DFT results

rev-vdW-DF2//r2SCAN+rVV10 gives the reaction O-Si(OEt)3* + H2O + H2O → O-Si(OH)(OEt)2* + EtOH + H2O (co-reactant's ligand exchange; following O-H* + Si(OEt)4 → O-Si(OEt)3* + EtOH; the grafted Si is bonded to one O of the surface) on alpha-cristobalite SiO2 (101) surface, single silanol coverage 4.9 /nm² (lateral cell area of 1.63 nm²) (remark: r2SCAN+rVV10 missed its lab check on barriers; a lower path may exist) an activation barrier (from the adsorbed state) of 1.45 eV, a transition-state energy (relative to the separated reactants) of 0.29 eV, a reverse barrier (from the adsorbed products) of 0.63 eV and an overall barrier (largest rise from any state to a later one, desorption included) of 1.45 eV.